Calculated properties

HSE predicts that Nb on the Al site in a-Al25Hf12.5O62.5 (remark: this method failed its lab check; a learned potential made the glass) has a SD of the (+2/+1) level above EV over sites of 0.20 eV, a SD of the (+1/0) level above EV over sites of 0.18 eV and a SD of the (0/-1) level above EV over sites of 0.23 eV.
r2SCAN+rVV10 gives a-Al2O3-HfO2-Nb2O5 (molar ratio 56.7:33.3:10) (remark: a learned potential made the glass) a minimum thermal conductivity at 300 K (Cahill-Pohl model) of 1.2 W/m-K, a Cahill-Pohl minimum thermal conductivity at high temperature of 1.5 W/m-K, a vL of 6.34 km/s and a transverse acoustic velocity of 3.39 km/s.
r2SCAN with HSE06's shift predicts that a-SnO2-ZnO-Ga2O3-GeO2 (molar ratio 70.2:16:6.4:7.4) (remark: a learned potential made the glass) has a RI at 633 nm of 2.040.
r2SCAN with HSE06's shift predicts that a-SnO2-Al2O3-Ga2O3 (molar ratio 74.2:15.7:10.1) (remark: a learned potential made the glass) has a RI at 633 nm of 1.970.
r2SCAN+rVV10 gives amorphous Ge25Sb20Si7Te48 (remark: a learned potential made the glass; this method failed its lab check; its conductivities tend to be low) a κAF at 600 K of 0.143 W/m-K.
HSE predicts that electrons trapped by the film itself in amorphous As2Se3 (remark: this method missed its lab check; a learned potential made the glass) has a std. dev. over sites, vertical level vs. VBM, -1 → -2 of 0.19 eV.
r2SCAN+rVV10 predicts that a-Se52Si48 (remark: a learned potential made the glass) has a harmonic specific heat at 100 K of 0.232 J/g·K, a harmonic specific heat at 150 K of 0.300 J/g·K, a harmonic specific heat at 200 K of 0.347 J/g·K, a harmonic specific heat at 250 K of 0.378 J/g·K, a harmonic specific heat at 300 K of 0.398 J/g·K and a harmonic specific heat at 400 K of 0.421 J/g·K.
r2SCAN+rVV10 predicts that a-SiO1.11N0.6 (remark: a learned potential made the glass) has a harmonic specific heat at 500 K of 0.964 J/g·K and a harmonic specific heat at 600 K of 1.03 J/g·K.